Computed values

When GaGeTe (space group R-3m) is calculated with r²SCAN+D4, the calculated density is 5.37 g/cm³ and the energy above the convex hull of competing phases is -3 meV atom⁻¹. Experiment gives it a density of 5.46 g/cm³ (rhombohedral, calculated from lattice parameters, X-ray).

We ran DFT-r2SCAN on Mo₃Ta (space group Immm, orthorhombic) and found that its calculated density is 12.06 g/cm³, its energy above the convex hull of competing phases is 9 meV atom⁻¹, its E_coh is 6.32 eV per atom and its density of states at the Fermi energy is 0.42 per eV per atom.

When Ga₃Ru₄W (space group Im3̄m, cubic) is calculated with DFT-r2SCAN, the calculated density is 11.96 g/cm³, the energy above the convex hull of competing phases is 36 meV atom⁻¹, the E_coh is 5.51 eV per atom and the density of states at the Fermi energy is 0.49 per eV per atom.

We ran r²SCAN+rVV10 on CrAlMgS₄ (space group Imma, orthorhombic) and found that its calculated density is 2.94 g/cm³, its energy above the convex hull of competing phases is 4 meV atom⁻¹ and its E_coh is 4.42 eV per atom.

When Cu2In3 (space group P-3m1) is calculated with DFT-PBEsol, the calculated density is 8.27 g/cm³, the energy above the convex hull of competing phases is 75 meV atom⁻¹ and the density of states at the Fermi energy is 0.37 per eV per atom.

When Nb₂Ta₂C₃ (space group R3̄m, rhombohedral) is calculated with DFT-r2SCAN, the calculated density is 11.17 g/cm³, the E_coh is 8.06 eV per atom and the density of states at the Fermi energy is 0.23 per eV per atom.

We ran DFT-r2SCAN on Li2AgAl (space group F-43m) and found that its calculated density is 4.00 g/cm³, its energy above the convex hull of competing phases is -11 meV atom⁻¹, its E_coh is 2.63 eV per atom and its density of states at the Fermi energy is 0.31 per eV per atom.

We ran r²SCAN+rVV10 on Ca2Au3In5 (space group Cmc21) and found that its calculated density is 9.06 g/cm³, its energy above the convex hull of competing phases is -2 meV atom⁻¹, its E_coh is 3.49 eV per atom and its density of states at the Fermi energy is 0.39 per eV per atom.